Compound & Space group & System & Functional & Remark & Surface energy [J/m^2] & lab value \\
\hline
Sc6IrAs2 & P-62m & (10-10) surface, 19.0 Å film & LDA & doubtful: it includes the strain energy of another functional's geometry & 1.21 & - \\
Cd3SnSe4 & I-42m & (100) surface, 6.2 Å film & HISS & doubtful: it includes the strain energy of another functional's geometry & 0.51 & - \\
Pd$_3$Te$_2$ & Cmcm, No. 63 & (110) surface plane, 3.7-Å-thick slab & HSE06 & doubtful: it includes the strain energy of another functional's geometry & 0.69 & - \\
NiAs-type AlP & P63/mmc & (10-10) surface, 12.4 Å film & HSE06 & doubtful: it includes the strain energy of another functional's geometry & 1.17 & - \\
Hf$_3$Se & I$\bar{4}$, No. 82 & (110) surface plane, 15.3-Å-thick slab & r2SCAN & doubtful: it includes the strain energy of another functional's geometry & 1.63 & - \\
CoGe$_4$Mo & Pmc2$_1$, No. 26 & (110) surface plane, 9.5-Å-thick slab & HSE06 & doubtful: it includes the strain energy of another functional's geometry & 1.33 & - \\
Ca$_4$In$_5$Y & P4/mmm, No. 123 & (110) surface plane, 10.7-Å-thick slab & PBEsol & - & 0.77 & - \\
O$_2$SrZn & R$\bar{3}$m, No. 166 & (11$\bar{2}$0) surface plane, 3.8-Å-thick slab & LDA & doubtful: it includes the strain energy of another functional's geometry & 0.52 & - \\
HgS$_3$Zn$_2$ & Imm2, No. 44 & (100) surface plane, 5.8-Å-thick slab & PBEsol & - & 0.44 & - \\
Ca$_2$GaPd$_6$ & C2/m, No. 12 & (001) surface plane, 5.9-Å-thick slab & LDA & doubtful: it includes the strain energy of another functional's geometry & 1.26 & - \\
InN$_3$Sc$_2$ & Cmcm, No. 63 & (001) surface plane, 9.1-Å-thick slab & r²SCAN+D3(BJ)-ATM & - & 1.37 & - \\
Hf5Fe4Cu & P4/mmm & (110) surface, 8.7 Å film & HISS & doubtful: it includes the strain energy of another functional's geometry & 1.47 & - \\
CuNi & Pnma, No. 62 & (100) surface plane, 10.5-Å-thick slab & r2SCAN & doubtful & 2.10 & - \\
Ta$_2$W & P$\bar{3}$m1, No. 164 & (10$\bar{1}$1) surface plane, 9.2-Å-thick slab & HSE06 & doubtful: it includes the strain energy of another functional's geometry & 3.56 & - \\
MnPtRh$_3$ & P2$_1$/m, No. 11 & (010) surface plane, 3.8-Å-thick slab & PBEsol & not the ground state & 2.60 & - \\
Hf$_2$Zr$_7$ & P$\bar{6}$2m, No. 189 & (10$\bar{1}$0) surface plane, 14.9-Å-thick slab & r2SCAN & - & 1.83 & - \\
AuCu$_2$ & I4/mmm, No. 139 & (110) surface plane, 10.8-Å-thick slab & N12 & doubtful: it includes the strain energy of another functional's geometry & 1.16 & - \\
GaGeSb & R$\bar{3}$m, No. 166 & (11$\bar{2}$0) surface plane, 8.4-Å-thick slab & r2SCAN & - & 0.71 & - \\
CuNbRu & I4mm, No. 107 & (110) surface plane, 11.4-Å-thick slab & SevenNet-l3i5 (machine-learned potential) & - & 1.95 & - \\
AlPt$_2$SiZn$_4$ & P$\bar{6}$m2, No. 187 & (11$\bar{2}$0) surface plane, 10.4-Å-thick slab & PET-OMAD-S (machine-learned potential) & - & 1.32 & - \\
AgCa$_6$Pt$_5$ & Cmmm, No. 65 & (010) surface plane, 7.3-Å-thick slab & PBEsol & - & 0.91 & - \\
MoN$_2$Zn & P6$_3$/mmc, No. 194 & (11$\bar{2}$0) surface plane, 4.3-Å-thick slab & r²SCAN+rVV10 & - & 2.91 & - \\
fcc Zr & - & (110) surface plane, 14.2-Å-thick slab & HSE06 & doubtful: it includes the strain energy of another functional's geometry & 1.71 & Zr (α (hcp), P63/mmc): mean surface energy = 1.9 J/m² \\
PdRu$_3$Si$_3$Zr$_2$ & Amm2, No. 38 & (010) surface plane, 10.9-Å-thick slab & PET-OMAD-S (machine-learned potential) & - & 2.49 & - \\
AlBaMgPd & R3m, No. 160 & (11$\bar{2}$0) surface plane, 8.9-Å-thick slab & PBEsol & - & 0.81 & - \\
Al$_2$Cu$_4$Ni & Cm, No. 8 & (010) surface plane, 5.4-Å-thick slab & LDA & doubtful: it includes the strain energy of another functional's geometry & 1.97 & - \\
AgCu$_3$Ru$_2$ & Amm2, No. 38 & (010) surface plane, 3.8-Å-thick slab & HSE06 & doubtful: it includes the strain energy of another functional's geometry & 1.60 & - \\
O$_4$TiW & I4$_1$md, No. 109 & (110) surface plane, 4.7-Å-thick slab & PBEsol & - & 1.21 & - \\
Hf$_5$Zn & Cmmm, No. 65 & (010) surface plane, 19.4-Å-thick slab & PET-OMat-S (machine-learned potential) & - & 1.70 & - \\
Al$_5$AsP$_4$ & Cm, No. 8 & (010) surface plane, 5.8-Å-thick slab & MACE-MPA-0 (machine-learned potential) & - & 0.80 & - \\
CdSeTe$_4$Zn$_4$ & Imm2, No. 44 & (100) surface plane, 4.3-Å-thick slab & PET-OMat-S (machine-learned potential) & - & 0.18 & - \\
Ge$_2$Ni$_3$Pd$_3$Si & P$\bar{6}$2m, No. 189 & (10$\bar{1}$0) surface plane, 16.1-Å-thick slab & r2SCAN & - & 1.57 & - \\